| Formula | Case | Functional | Remark | in-plane infrared intensity Ix + Iy per cell [km/mol] |
|---|---|---|---|---|
| SiO₂(101) (α-cristobalite, 4.9 single silanols/nm²) | band of the O-H stretch of OH bonded to Hf (the 2nd highest in wavenumber of 3 such; one mode per cell) at the reacting site before the step Hf-O-H* + TiCl4 → Hf-O-TiCl3* + HCl (earlier: HfCl4 binds at O-H and loses Cl as HCl, then H2O replaces the grafted group's Cl with OH, releasing HCl (three times)), 1.6 nm² surface cell | DFT-PBEsol | not checked against measurements; rough, from few k-points | 140 |